formula; space group; system; method; remark; result
ZrWS4; No. 187; -; LDA; -; mean density of states in a window of roughly ±0.2 eV centred on E_F 0.308 states/eV per atom
Ag5Al; P-62m; -; HSE06; -; mean density of states in a window of roughly ±0.2 eV centred on E_F 0.229 states/eV per atom
ZrCu2Ga; Fm-3m; -2.25% uniaxial strain along [111], other dimensions held; HSE06; -; "mean density of states in a window of roughly ±0.2 eV centred on E_F 0.237 states/eV per atom; ⟨v_F⟩ 9.249 10⁵ m/s; E(ε) − E(0) 5.646 meV per atom; tension-positive uniaxial stress -5.682 GPa"
TiCo2ZnGe2; No. 164; -; vdW-DF2; -; mean density of states in a window of roughly ±0.2 eV centred on E_F 0.830 states/eV per atom
Ti6PdPb; No. 200; -; r2SCAN; doubtful: the average over energy may be far from the value at the Fermi level itself, and can even change the other way; mean density of states in a window of roughly ±0.2 eV centred on E_F 0.942 states/eV per atom
Mo2RuNi; Pmmm; -; r2SCAN; -; "mean density of states in a window of roughly ±0.2 eV centred on E_F 0.881 states/eV per atom; ⟨v_F⟩ 3.695 10⁵ m/s; unscreened plasma energy averaged over polarisation directions 6.100 eV; bulk resistivity × MFP, directional mean 7.537 10⁻¹⁶ Ω m²"
YNi4In; No. 216; -; LDA; -; mean density of states in a window of roughly ±0.2 eV centred on E_F 0.651 states/eV per atom
Ir3Ru; No. 221; -; HSE06; -; mean density of states in a window of roughly ±0.2 eV centred on E_F 0.618 states/eV per atom
NiAlGe; No. 216; +0.8% uniaxial strain along [110]; MS-PBEl; -; "mean density of states in a window of roughly ±0.2 eV centred on E_F 0.334 states/eV per atom; ⟨v_F⟩ 9.123 10⁵ m/s; E(ε) − E(0) 0.352 meV per atom; tension-positive uniaxial stress 0.944 GPa"
NiSn2; Fm-3m; -; MS2; -; mean density of states in a window of roughly ±0.2 eV centred on E_F 0.386 states/eV per atom
La2Al3Ga; Pmm2; -; r2SCAN+D3(BJ); doubtful; mean density of states in a window of roughly ±0.2 eV centred on E_F 0.557 states/eV per atom
RuPt2Al4; R-3m; +2% uniaxial strain along [0001], other dimensions held; HSE12s+SOC; -; "mean density of states in a window of roughly ±0.2 eV centred on E_F 0.214 states/eV per atom; E(ε) − E(0) 5.565 meV per atom; tension-positive uniaxial stress 5.890 GPa"
CSi7; No. 8; -; LDA; -; mean density of states in a window of roughly ±0.2 eV centred on E_F 0.051 states/eV per atom
copper indium telluride; No. 160; -; r2SCAN; -; mean density of states in a window of roughly ±0.2 eV centred on E_F 0.094 states/eV per atom
CaMg2Cd2; No. 139; -; LDA; -; mean density of states in a window of roughly ±0.2 eV centred on E_F 0.549 states/eV per atom
PtTe; No. 160; -; rSCAN; -; mean density of states in a window of roughly ±0.2 eV centred on E_F 0.434 states/eV per atom